{"compound": "NbScPTe2", "space_group": "R3m, #160", "system": "atomically thin sheet, 3 ML", "method": "PBE+D3(BJ)", "density of states N(E) averaged over approximately EF ± 0.2 eV [states/eV per atom]": 0.705}
{"compound": "GaSe", "space_group": "P6_3/mmc, #194", "method": "DFT (PBE)", "density of states N(E) averaged over approximately EF ± 0.2 eV [states/eV per atom]": 0.300, "average Fermi velocity [10⁵ m/s]": 8.001}
{"compound": "Ba2PdO3", "space_group": "Immm", "system": "(100) surface, 9.7 Å film", "method": "DFT (PBE)", "density of states N(E) averaged over approximately EF ± 0.2 eV [states/eV per atom]": 0.323}
{"compound": "TiSi", "space_group": "Cmmm, #65", "system": "(100) surface, 5.4 Å slab", "method": "DFT-LDA", "density of states N(E) averaged over approximately EF ± 0.2 eV [states/eV per atom]": 0.940}